Calculated properties

(100) tetragonal MnNiCu2 surface [I-4m2], film 7.2 angstroms in thickness by MS-B86bl (remark: doubtful: it includes the strain energy of another functional's geometry) => surface energy 1.84 J m⁻²
tetragonal MnCo4 [I4/m] by r2SCAN => magnetic moment 2.14 Bohr magnetons per atom
(110) tetragonal TaV2Mn3 surface [P4/mmm], film 8.2 angstroms in thickness by MACE-MPA-0 (machine-learned potential) => surface energy 2.42 J m⁻²
CrRh3 [I4/mmm] by PBEsol => atomic volume 13.1 Å³ per atom
orthorhombic GeSb2Te4 [Pbam] by rev-vdW-DF2 => atomic volume 32.9 Å³ per atom
orthorhombic GaAlBN3 [Cmc21], neutral N monovacancy (site 1 of 3), periodic cell with 24 atoms by PBEsol (remark: doubtful) => theoretical widest gap in the density of states around EF 1.610 eV
hexagonal Te2Se [P63mc], isolated sheet, number of layers: 4 by TASK (remark: doubtful: the gap is so narrow that the bands may be crossed or inverted) => theoretical band gap Eg 0.03 eV
trigonal Co2BiO6 [P-31m] by r2SCAN => lattice parameter a 4.865 Å, cell parameter along the c axis 4.609 Å, density ρ 7.433 g/cm³, avg. NN distance rNN 1.884 Å, minimum interatomic distance 1.841 Å
Nb5Si3 [P63/mcm], Hf substituting for Nb (8-fold site), 10% Hf by PBEsol => D(E) averaged from about 0.4 eV below to about 0.4 eV above EF 0.743 states/eV per atom
cubic YbRh2 [Fd-3m], neutral Rh on the Yb site, periodic cell with 24 atoms by PBEsol => mean radial shift ⟨Δr⟩ of the defect's first neighbours (negative if inward) -0.072 Å, maximum atomic displacement in the host lattice 0.134 Å
V2TiMoO8 [Cmm2], (100) surface, 9.7 Å film by PBEsol (remark: doubtful) => vacuum work function 5.08 eV
rhombohedral CsRhSe2 [R3m] by SCAN (remark: doubtful: it includes the strain energy of another functional's geometry) => E_form -0.81 eV per atom